r²SCAN gives LaAl4 (I4/mmm) a volume per atom of 21 Å³ per atom.

GGA-PBEsol gives K2TaNbO6 (P4mm) (+1.6% biaxial strain in the (001) plane) a calculated Eg^dir of 2.191 eV.

vdW-DF-C09 predicts that GaInO₃ (Pm3̄m) has a calculated band gap of 0.0 eV. Experimentally, GaInO3 (β-Ga2O3 type, C2/m) has a band gap of 3.3 eV (approximate).

GGA-PBE predicts that IrRu (P6̄m2) (under biaxial strain of -3.6% in the (0001) plane, other dimensions fixed) has an average distance from each atom to its closest neighbor of 2.637 Å, a shortest Ru nearest-neighbour distance of 2.637 Å and a d_max from Ru to its first coordination shell of 2.661 Å.

r2SCAN+rVV10 gives orthorhombic VCrO₄ ((010) plane strained biaxially by +2.4%) (remark: not the ground state) a highest spin magnetic moment among all atomic sites of 2.800 μ_B. Experiment gives unstrained VCrO4 (VCrO4 type, Cmcm) an ordered moment of 2.1 μB (for Cr, neutron diffraction).

GGA-PBEsol predicts that MgSnCd₂S₄ (Pmm2) has a calculated band gap of 1.1 eV.

GGA-PBEsol gives VMoZn6 (P4/mmm) a calculated band gap of 0.0 eV.

BLYP gives CuCoSi₄ (R3̄m) a density of states N(E) averaged over approximately EF ± 0.2 eV of 0.315 states/eV per atom.